Calculated properties

Task: estimate the DFT (PBEsol) result for GeSi3O8 in C2 (-1.2% uniaxial strain along [010]).
Answer: longest O bond length in the first coordination shell 1.743 Å and ⟨ε⊥⟩ 0.025 %

Task: estimate the DFT (PBEsol) result for orthorhombic lanthanum dititanate in Cmc2_1, orthorhombic (-1.2% uniaxial strain along [010]).
Answer: longest O bond length in the first coordination shell 1.981 Å and ⟨ε⊥⟩ 0.226 %

Task: estimate the r2SCAN meta-GGA result for WIrO5 in Amm2, orthorhombic.
Answer: longest O bond length in the first coordination shell 2.089 Å

Task: estimate the DFT (PBEsol) result for GaAlO3 in Cm (-2.4% biaxial strain in the (100) plane).
Answer: longest O bond length in the first coordination shell 2.044 Å and εzz (z normal to the (100) plane) 2.839 %

Q: What does r2SCAN meta-GGA give for wolframite-type scandium orthotantalate (+1.5% uniaxial strain along [001])?
A: The longest O bond length in the first coordination shell is 2.171 Å and the ⟨ε⊥⟩ is -0.448 %.

Q: What does DFT (PBEsol) give for Ru2CaSrO6 in Imm2, orthorhombic (+1% uniaxial strain along [100])?
A: The longest O bond length in the first coordination shell is 1.992 Å and the ⟨ε⊥⟩ is -0.298 %.

Task: estimate the r2SCAN meta-GGA result for Zr3HfO8 in Amm2, orthorhombic.
Answer: longest O bond length in the first coordination shell 2.620 Å

Q: What does DFT (PBEsol) give for Ti2S3O in Amm2, orthorhombic (-1.6% uniaxial strain along [010])?
A: The longest O bond length in the first coordination shell is 2.042 Å and the ⟨ε⊥⟩ is 0.261 %.

Task: estimate the DFT (PBEsol) result for ZnSiO3 in Ibam (-0.5% uniaxial strain along [010]).
Answer: longest O bond length in the first coordination shell 1.633 Å and ⟨ε⊥⟩ 0.216 %

Task: estimate the r2SCAN meta-GGA result for TiHfAl4O10 in Amm2, orthorhombic (+2.4% biaxial strain in the (001) plane).
Answer: longest O bond length in the first coordination shell 2.271 Å

Task: estimate the DFT (PBEsol) result for Sr2HfTiO6 in Pmm2 (+2% uniaxial strain along [010]).
Answer: longest O bond length in the first coordination shell 2.102 Å and ⟨ε⊥⟩ -0.482 %

Task: estimate the DFT (PBE) result for Zr2SrBaO6 in Amm2, orthorhombic (-3% biaxial strain in the (010) plane).
Answer: longest O bond length in the first coordination shell 2.115 Å and εzz (z normal to the (010) plane) 2.121 %

Q: What does DFT (PBEsol) give for TaScO2 in Pnnm, orthorhombic (+0.5% biaxial strain in the (100) plane)?
A: The longest O bond length in the first coordination shell is 2.249 Å and the εzz (z normal to the (100) plane) is -0.278 %.

Q: What does DFT (PBE) give for beta-TaNO in P2_1/c, monoclinic (+1% uniaxial strain along [100])?
A: The longest O bond length in the first coordination shell is 2.166 Å and the ⟨ε⊥⟩ is -0.257 %.

Task: estimate the DFT-LDA result for WTiO5 in Amm2, orthorhombic (+1.5% biaxial strain in the (010) plane).
Answer: longest O bond length in the first coordination shell 2.016 Å and εzz (z normal to the (010) plane) -0.816 %

Task: estimate the DFT (PBEsol) result for TiHfSn2O6 in Amm2, orthorhombic (+1.2% uniaxial strain along [001]).
Answer: longest O bond length in the first coordination shell 2.199 Å and ⟨ε⊥⟩ -0.248 %